When Sn3Ge3Se2S2Te2 (Cm) is calculated with PBEsol, the Sn3Ge3Se4Te2–Sn3Ge3S4Te2 mixing energy (Cm endmembers as reference) is -0.881 meV per atom.